formula & space group & system & theory & remark & result \\
\hline
CuNi2AgAl4 & P4/mmm & - & PET-OMat-S (machine-learned potential) & without LO-TO splitting & top optical phonon 318 cm⁻¹ \\
ordered Al$_{0.8}$In$_{0.2}$N & R$\bar{3}$m, no. 166 & - & DFT (PBEsol) & - & energy of formation -1.00 eV per atom \\
ordered Si$_{0.5}$Ge$_{0.5}$ & Cm, no. 8 & +1.5% uniaxial strain along [100] & DFT (PBEsol) & - & energy relative to the unstrained cell 2.530 meV/atom; uniaxial stress, positive in tension 2.343 GPa \\
NbMoN2 & P-3m1 & -3% uniaxial strain along [0001] & r2SCAN meta-GGA & - & volume 10.3 Å³ per atom \\
SnGe3SSe3 & Pmm2 & at 2 GPa & DFT (PBEsol) & - & volume 21.6 Å³ per atom \\
PbSi4CGe4 & R3m & - & PET-MAD-S 1.6 (machine-learned potential) & - & elastic constant C44 18.81 GPa; Poisson's ratio (Hill average) 0.363; longitudinal speed of sound in a polycrystal 4.536 km/s; transverse speed of sound in a polycrystal 2.106 km/s; elastic Debye temperature 256.9 K \\
Pb$_{2}$TiRuO$_{6}$ & I4/m, no. 87 & - & HSE06 hybrid DFT & - & net moment 0.20 μB per atom \\
LiCu$_{5}$ & P6/mmm, no. 191 & - & SCAN & - & density of states within about 0.2 eV of the Fermi level 0.278 states/eV per atom \\